First-principles data

Calculations on thermal ALD of Mo on Mo(110) from Mo(PhMe)2, then chd (doses: 10 Pa for 2 s then 100 Pa for 10 s, with 5 s purges, chd: 1,3-cyclohexadiene) with a mean-field microkinetic model on rev-vdW-DF2 (worse than guessing on published processes) (remark: this model missed its lab check; the model has no sink for the precursor's carbon, so any that stays limits growth; no growth of Mo, with solid C favoured; that may be false, as this functional puts deposition too far uphill) yield a net Mo loading per cycle at T = 200 °C of 0.00 atoms/nm², a net Mo loading per cycle at T = 300 °C of 0.00 atoms/nm² and a net Mo loading per cycle at T = 400 °C of 0.00 atoms/nm².